Simulation summary

When a (100) slab of tetragonal Sc₄AsTe₃ (I4/mmm, tetragonal) (5.7 Å film) is calculated with r2SCAN, the mean distance to the nearest neighbour is 2.792 Å, the distance between the film's outermost nuclei is 3.751 Å and the shortest distance between two atoms is 2.627 Å.
We ran r2SCAN on a (0001) slab of rhombohedral Mg₂In₃ (R3̄m, rhombohedral) (12.2 Å film) and found that its mean distance to the nearest neighbour is 3.137 Å, its distance between the film's outermost nuclei is 9.803 Å and its shortest distance between two atoms is 3.117 Å.
When the (100) surface of SrFeCoSi2 (I-4m2) (5.9 Å film) is calculated with PBEsol, the mean distance to the nearest neighbour is 2.402 Å, the distance between the film's outermost nuclei is 4.438 Å and the shortest distance between two atoms is 2.173 Å.
When the (10-10) surface of Ba6Pt2Au (P-31m) (6.8 Å film) is calculated with r2SCAN, the mean distance to the nearest neighbour is 2.994 Å, the distance between the film's outermost nuclei is 4.570 Å and the shortest distance between two atoms is 2.944 Å.
When a (100) slab of monoclinic AgSbSe₃ (C2/m, monoclinic) (20.4 Å film) is calculated with r2SCAN, the mean distance to the nearest neighbour is 2.625 Å, the distance between the film's outermost nuclei is 18.86 Å and the shortest distance between two atoms is 2.306 Å.
We ran r2SCAN on a (100) slab of orthorhombic Ti₃AuAl₂ (Cmmm, orthorhombic) (3.9 Å film) and found that its mean distance to the nearest neighbour is 2.677 Å, its distance between the film's outermost nuclei is 2.081 Å and its shortest distance between two atoms is 2.623 Å.
When a (100) slab of tetragonal Tl₂MnSiSe₄ (I4̄2m, tetragonal) (7.9 Å film) is calculated with HSE06 (remark: not the ground state), the mean distance to the nearest neighbour is 2.553 Å, the distance between the film's outermost nuclei is 6.640 Å and the shortest distance between two atoms is 2.262 Å.
We ran r2SCAN on a (101̄0) slab of trigonal Mg₃Ag₂Ga₄Al₂ (P3̄m1, trigonal) (7.6 Å film) and found that its mean distance to the nearest neighbour is 2.643 Å, its distance between the film's outermost nuclei is 6.767 Å and its shortest distance between two atoms is 2.493 Å.
We ran r2SCAN on the (11-20) surface of TaCu2 (P6/mmm) (8.4 Å film) and found that its mean distance to the nearest neighbour is 2.498 Å, its distance between the film's outermost nuclei is 6.459 Å and its shortest distance between two atoms is 2.378 Å.
We ran PBEsol on a film with its surfaces parallel to the (001) planes of Pt₃AgCu₈ (about 13 Å thick ({111} on the underlying cubic axes), with Ir for the outermost Cu) and found that its mean distance to the nearest neighbour is 2.573 Å, its height between the outermost atoms is 11.09 Å and its distance from a replaced site to the nearest atom of the rest of the film is 2.578 Å.
When a film with its surfaces parallel to the (101̄0) planes of SnAs (about 10 Å thick, with P for the outermost As) is calculated with PBEsol, the mean distance to the nearest neighbour is 2.794 Å, the height between the outermost atoms is 8.768 Å and the distance from a replaced site to the nearest atom of the rest of the film is 2.749 Å.
We ran r2SCAN on a (100) slab of tetragonal RuIrO₄ (I4₁md, tetragonal) (9.5 Å film) and found that its mean distance to the nearest neighbour is 1.930 Å, its distance between the film's outermost nuclei is 8.722 Å and its shortest distance between two atoms is 1.861 Å.